Fe3Zn (Cmmm) by r2SCAN meta-GGA → permittivity at 633 nm (ε1) -5.9, permittivity at 633 nm (ε2) 24
monoclinic AgCl8Hg2Rb2 (C2/m) by r2SCAN+rVV10 shifted to the HSE06 gap → refractive index at long wavelengths 2.01, electronic permittivity 4.02, refractive index at 589 nm 1.73, birefringence at long wavelengths 0.413, birefringence at 589 nm 1.202, onset of direct absorption at 1 per μm 1.68 eV